First-principles data

CO on clean Re(0001), intact molecule, surface coverage 0.95 nm^-2; RPBE; shortest bond from adsorbate C to surface Re: 2.18 Å